Computed values

defect complex of an oxygen vacancy and an added nitrogen atom near the a-HfO2/a-InGaZn4O7 heterointerface, 1.8 Å into the amorphous InGaZn4O7 from interface 1 by DFT-HSE06 (remark: one site in one model; shallow levels aren't counted; the defect moves or rebonds away from this site; includes a wider rearrangement of the stack; a more oxidized form may be more stable) → stable charge state at the a-InGaZn4O7 VBM 5 e